Computed values

When Ga2SbAs in I-42d (at 300 K) is calculated with r2SCAN+rVV10, the a-axis lattice thermal conductivity is 23 W m-1 K-1, the lattice thermal conductivity along the b axis is 23 W m-1 K-1 and the κ_lat (c axis) is 20 W m-1 K-1.
We ran r2SCAN+U on CoKP3O9 in P-6c2 (remark: without LO-TO splitting) and found that its top zone-centre optical mode is 1346 cm⁻¹.
We ran r2SCAN+rVV10 on C5H6AgClN2O4 in P-1 and found that its phonon free energy Fph(50 K) is 180 meV/atom, its phonon free energy Fph(100 K) is 178 meV/atom, its phonon free energy Fph(200 K) is 169 meV/atom, its phonon free energy Fph(298 K) is 156 meV/atom, its phonon free energy Fph(600 K) is 94 meV/atom and its phonon free energy Fph(1000 K) is -29 meV/atom.
We ran r2SCAN on RhBiSrO6 in P-31c and found that its magnetic moment per atom is 0.0 μB/atom.
We ran r2SCAN on Y3WO9B in P63 (remark: signs depend on the cell's orientation) and found that its electronic contribution to the Pockels coefficient r33 is 0.27 pm/V, its electronic contribution to the Pockels coefficient r13 is -0.01 pm/V, its electronic contribution to the Pockels coefficient r41 is 0.00 pm/V and its electronic contribution to the Pockels coefficient r51 is -0.01 pm/V.
When BaGa12O19 in P63mc (at 300 K) is calculated with r2SCAN, the frequency ω at which the normalized cumulative κL reaches 50% is 67 cm⁻¹ and the frequency ω at which the normalized cumulative κL reaches 90% is 210 cm⁻¹.
When MgSe in R3m (temperature: 300 K) is calculated with r2SCAN+rVV10, the median mean free path of heat-carrying phonons is 79 nm, the median group velocity of heat-carrying phonons is 2.3 km/s and the thermal-conductivity-weighted median phonon lifetime is 32 ps.
We ran r2SCAN on Al2Ca3O6 in I4/mmm and found that its closest Al–O contact distance is 1.78 Å and its closest Ca–O contact distance is 2.27 Å.
When Fe2Sr2LiN3 in C2/c is calculated with r2SCAN, the phonon free energy Fph(50 K) is 57 meV/atom, the phonon free energy Fph(100 K) is 55 meV/atom, the phonon free energy Fph(200 K) is 44 meV/atom, the phonon free energy Fph(298 K) is 25 meV/atom, the phonon free energy Fph(600 K) is -73 meV/atom and the phonon free energy Fph(1000 K) is -258 meV/atom.
When Ca3B2N4 in Pnnm (temperature: 300 K) is calculated with r2SCAN, the a-axis lattice thermal conductivity is 1.5 W m-1 K-1, the lattice thermal conductivity along the b axis is 1.6 W m-1 K-1 and the κ_lat (c axis) is 1.7 W m-1 K-1.
When Al2MgSe4 in I-42m is calculated with r2SCAN+rVV10 and r2SCAN, the elastic stiffness C11 is 65.8 GPa, the elastic stiffness C12 is 49.5 GPa, the elastic stiffness C13 is 28.0 GPa, the elastic stiffness C33 is 55.7 GPa, the elastic stiffness C44 is 23.9 GPa and the elastic stiffness C66 is 46.0 GPa.
When holes in SrAg2GeS4 in I222 is calculated with r2SCAN with spin–orbit coupling (remark: The undoped crystal's own electrons and holes change the coefficient by 10 μV/K or more up to 10¹⁸ per cm³ at 900 K, and the second set's often at heavier doping and lower temperature too. Those values hang on the gap, and on giving electrons and holes the same relaxation time. r2SCAN usually makes a gap too narrow. HSE06 gives these bands a gap of 1.41 eV), the thermopower at 900 K for a doping level of 1e+18 cm⁻³ is 496 μV/K, the thermopower at 900 K for a doping level of 1e+19 cm⁻³ is 349 μV/K and the thermopower at 900 K for a doping level of 1e+20 cm⁻³ is 167 μV/K.
When GeSe in R-3m (temperature: 300 K) is calculated with r2SCAN+rVV10, the median speed of heat-carrying phonons along the highest-κ direction is 1.7 km/s and the median lifetime of phonons carrying heat along the best-conducting direction is 14 ps.
We ran r2SCAN on CdRbCs2H5 in I4/mcm (remark: has imaginary modes; without LO-TO splitting) and found that its top zone-centre optical mode is 1410 cm⁻¹.
We ran r2SCAN on CoCu2BaSe4 in Ama2 and found that its Ba-projected mean phonon frequency is 78 cm⁻¹, its Cu-projected mean phonon frequency is 137 cm⁻¹, its Co-projected mean phonon frequency is 193 cm⁻¹ and its Se-projected mean phonon frequency is 136 cm⁻¹.
When conduction-band electrons in ZnP4 in P41212 is calculated with r2SCAN with spin–orbit coupling (remark: The undoped crystal's own electrons and holes change the coefficient by 10 μV/K or more up to 10¹⁸ per cm³ at 900 K, and the second set's often at heavier doping and lower temperature too. Those values hang on the gap, and on giving electrons and holes the same relaxation time. r2SCAN usually makes a gap too narrow. HSE06 gives these bands a gap of 1.55 eV), the maximum power factor per unit relaxation time (PF/τ) at 300 K is 12 ×10¹⁰ W/(m K² s), the maximum power factor per unit relaxation time (PF/τ) at 600 K is 35 ×10¹⁰ W/(m K² s) and the maximum power factor per unit relaxation time (PF/τ) at 900 K is 59 ×10¹⁰ W/(m K² s).
We ran r2SCAN+U on V2O3F in Amm2 (at 600 K) and found that its v_median of heat carriers along the axis of smallest κ is 2.5 km/s and its median relaxation time of heat-carrying phonons along the lowest-κ direction is 2.4 ps.
When CrB-type TaB is calculated with r2SCAN, the αV/3 at 100 K is 2.1 10⁻⁶/K, the αV/3 at 200 K is 3.8 10⁻⁶/K, the αV/3 at 300 K is 4.9 10⁻⁶/K, the αV/3 at 400 K is 5.5 10⁻⁶/K, the αV/3 at 500 K is 5.8 10⁻⁶/K and the αV/3 at 700 K is 6.2 10⁻⁶/K.
When Al6Ba2O11 in Pnnm is calculated with r2SCAN, the optical permittivity ε_opt is 3.01, the ionic permittivity is 7.05, the index of refraction (n) is 1.73, the birefringence magnitude is 0.023, the sub-gap reflectivity R is 0.072 and the electronic polarizability volume is 22.8 Å³ per formula unit.
When In3GeO6 in Cmc21 is calculated with r2SCAN, the closest Ge–O contact distance is 1.77 Å and the closest In–O contact distance is 2.17 Å.
We ran r2SCAN on B8O in Cm (temperature: 300 K) and found that its κL is 110 W m-1 K-1, its isotopically pure lattice thermal conductivity is 120 W m-1 K-1, its lattice thermal conductivity κL for 100 nm grains is 29 W m-1 K-1, its phonon thermal diffusivity is 48 mm²/s, its isochoric heat capacity Cv is 2.35 MJ/(m³ K) and its heat-capacity-weighted anharmonic phonon linewidth as a percentage of frequency is 0.15.
We ran r2SCAN on IrAlF6 in R-3 and found that its low-frequency dielectric constant is 5.
We ran r2SCAN with spin–orbit coupling on Zr2Pd2AlBi in I-42d (remark: The undoped crystal's own electrons and holes change the coefficient by 10 μV/K or more up to 10¹⁹ per cm³ at 600 K and up to 10²⁰ at 900 K, and the second set's often at heavier doping and lower temperature too. Those values, of which some even have their sign reversed, hang on the gap, and on giving electrons and holes the same relaxation time. HSE06 gives these bands a gap of 0.68 eV) and found that its ratio of a-axis electrical conductivity to relaxation time at 300 K without doping is 5e-05 ×10¹⁸ per Ω m s, its ratio of a-axis electrical conductivity to relaxation time at 600 K without doping is 0.044 ×10¹⁸ per Ω m s, its ratio of a-axis electrical conductivity to relaxation time at 900 K without doping is 0.55 ×10¹⁸ per Ω m s, its undoped electrical conductivity over relaxation time along the c axis at 300 K is 3e-05 ×10¹⁸ per Ω m s, its undoped electrical conductivity over relaxation time along the c axis at 600 K is 0.031 ×10¹⁸ per Ω m s and its undoped electrical conductivity over relaxation time along the c axis at 900 K is 0.39 ×10¹⁸ per Ω m s.
When Ni2AgF6 in P42/mnm is calculated with r2SCAN+U and HSE06 (remark: has imaginary modes), the optical permittivity ε_opt is 2.94, the index of refraction (n) is 1.71, the birefringence magnitude is 0.007, the sub-gap reflectivity R is 0.069, the electronic polarizability volume is 10.3 Å³ per formula unit and the ωLO,max is 534 cm⁻¹.